- BaSi2 (space group P4332), Sr substituting for Ba, 1 in 16: PET-OMat-S+D3(BJ) (machine-learned potential) substitution energy -0.09 eV
- RuIr3 (space group No. 139), Ir-site Pt (site 2 of 2), 1 out of 24: PBEsol (remark: doubtful) substitution energy 0.27 eV
- In4GaAlSb6 (space group C2), Tl substituting for In (site 1 of 4), 1 in 12: HSE06 (remark: doubtful: it includes the strain energy of another functional's geometry) substitution energy 0.34 eV
- BiInMn2O6 (space group No. 146), Bi-site As, 1 out of 4: r²SCAN substitution energy 1.35 eV
- As2Se3 (space group C2/m), Ta substituting for As (6-fold site), 1 in 12: rVV10 substitution energy -0.72 eV
- V5S8 (space group C2/m), Zn substituting for V (site 1 of 3), 1 in 10: optPBE-vdW (remark: doubtful: it includes the strain energy of another functional's geometry) substitution energy 1.60 eV
- In4Al3P4As3 (space group No. 8), As-site Si (site 2 of 3), 1 out of 9: SevenNet-0 (machine-learned potential) substitution energy 1.07 eV
- YPdGe2 (space group No. 11), Y-site Hf, 1 out of 8: r²SCAN substitution energy 1.84 eV